DFT results

formula & system & theory & remark & result \\
\hline
an O vacancy near the interface of nitrided SiO2 on 4H-SiC(11-20) & 2.0 Å into the amorphous SiO2 from interface 1, at a site bonded to 2 Si & HSE06 & one site in one model; this method missed its lab check & Fermi-contact term A$_{iso}$ for Si-29, atom of highest spin density, q = +1 -1169.9 MHz \\
an O vacancy near the interface of monoclinic ZrO2(001) on amorphous SiO2 & 4.6 Å into the amorphous SiO2 from interface 2, at a site bonded to 2 Si & HSE06 & one site in one model; this method missed its lab check & Fermi-contact term A$_{iso}$ for Si-29, atom of highest spin density, q = +1 -1108.4 MHz \\
Si vacancy near the Si$_3$N$_4$/Si(111) interface & Δz = 4.6 Å into Si from interface 1, site with coordination 4 (all Si) & HSE06 & one site in one model; this method missed its lab check & Fermi-contact term A$_{iso}$ for Si-29, atom of highest spin density, q = -1 -359.6 MHz \\
O vacancy with added 2 H near the interface of SiO2 on Si(001) (model 3) & 1.8 Å into the a-SiO$_2$ from interface 1 & HSE06 & one site in one model; the passivant doesn't stay bonded at the defect; this method missed its lab check & Fermi-contact term A$_{iso}$ for Si-29, atom of highest spin density, q = +1 -74.1 MHz \\
single germanium vacancy near the boundary between SiO$_2$ and (001) Si$_{0.75}$Ge$_{0.25}$ pseudomorphically strained to silicon & Si$_{0.75}$Ge$_{0.25}$ side of interface 1, d = 2.1 Å, NN = 1 Ge + 3 Si & HSE06 & one site in one model; the defect moves or rebonds away from this site; its rebonding leaves an atom further out short of a bond; this method missed its lab check & Fermi-contact term A$_{iso}$ for Si-29, atom of highest spin density, q = -1 -506.7 MHz \\
O at a regular Si–Si bond near the interface of SiO$_2$ on relaxed (unstrained) Si$_{0.25}$Ge$_{0.75}$(001) & z = 0.7 Å into Si$_{0.25}$Ge$_{0.75}$, with z = 0 at interface 2 & HSE06 & one site in one model; its rebonding leaves an atom further out short of a bond; this method missed its lab check & Fermi-contact term A$_{iso}$ for Si-29, atom of highest spin density, q = -1 -483.7 MHz \\
an O vacancy near the interface of amorphous La2O3 on amorphous SiO2 & 3.3 Å into the amorphous SiO2 from interface 2, at a site bonded to 2 Si & HSE06 & one site in one model; this method missed its lab check & Fermi-contact term A$_{iso}$ for Si-29, atom of highest spin density, q = +1 -1190.3 MHz \\
N on Si's site with added H near the interface of pseudomorphic Si0.75Ge0.25 on Si(001) & z = 0.3 Å into Si$_{0.75}$Ge$_{0.25}$, with z = 0 at interface 1 & HSE06 & one site in one model; this method missed its lab check & Fermi-contact term A$_{iso}$ for Si-29, atom of highest spin density, q = -1 -376.3 MHz \\
Au substituting for Si, plus added H, near the interface of the HfO$_2$/SiO$_2$ stack on Si$_{0.75}$Ge$_{0.25}$(001) strained to Si & 3.0 Å into the Si$_{0.75}$Ge$_{0.25}$ from interface 1, its upper (001) face against SiO$_2$ & HSE06 & one site in one model; this method missed its lab check & Fermi-contact term A$_{iso}$ for Si-29, atom of highest spin density, q = -1 -170.1 MHz \\
Si vacancy with added H near the interface of pseudomorphic Si0.5Ge0.5 on Si(001) & distance from interface 1 into the Si: 3.4 Å & HSE06 & one site in one model; this method missed its lab check & Fermi-contact term A$_{iso}$ for Si-29, atom of highest spin density, q = 0 -283.0 MHz \\
interstitial H near the Si$_2$N$_2$O/Si(001) interface & 1.3 Å deep in the Si from interface 2, bonds to 2 Si at charge +1 vs. 1 Si at charge -1 & HSE06 & one site in one model; this method missed its lab check & Fermi-contact term A$_{iso}$ for Si-29, atom of highest spin density, q = 0 -279.7 MHz \\
interstitial O near the interface of ZrO2/SiO2 on Si(001) & 0.9 Å into the amorphous SiO2 from interface 1, the upper (001) face of Si against SiO2, bonded to 2 Si at charge +1, bonded to 2 Si at charge -2 & HSE06 & one site in one model; its rebonding leaves an atom further out short of a bond; the defect moves or rebonds away from this site; this method missed its lab check & Fermi-contact term A$_{iso}$ for Si-29, atom of highest spin density, q = +1 -148.5 MHz \\